HSE06 predicts that a vanadium atom occupying a magnesium lattice site in MgZn3Se4 in P-43m (an ordered alloy) has a r_min(V–Se), charge state q = +1 of 2.45 Å, a Δr(V) from the lattice site, q = +1 of 0.01 Å, a r_min(V–Se), charge state q = 0 of 2.52 Å and a Δr(V) from the lattice site, q = 0 of 0.15 Å. PBEsol on HSE06 geometries gives a carbon atom occupying a boron lattice site neighboring an aluminum atom occupying a boron lattice site in h-BN in P63/mmc (at the measured lattice, charge 0, spin 1/2, about C1 symmetry, nucleus: Al with 4 N at 1.75 to 2.09 Å, part of the defect, 2.72 Å from the atom with the most spin) an aluminum-27 nuclear quadrupole coupling eQV_zz/h of 17.3 MHz and a N↑ − N↓ in the atom's Voronoi cell of 0.025 electrons.